First-principles data

With r2SCAN, we obtain for In5SbAs4 (space group R3m) a cell volume per atom of 30 Å^3/atom.
With MACE-MPA-0 (machine-learned potential), we obtain for AlZn2Li2Sb (space group #160) a heat of formation of -0.2 eV per atom.
As measured, TiN (Fm-3m) has a bulk modulus of 318 GPa (rock-salt). With PBE, we obtain for δ-TiN a B0 of 279 GPa.
Calculations on NbMo3 (space group Cmmm) with PW91 yield a density of states N(E) averaged over approximately EF ± 0.2 eV of 0.518 states/eV per atom and a Fermi velocity averaged over the Fermi surface of 6.751 10⁵ m/s.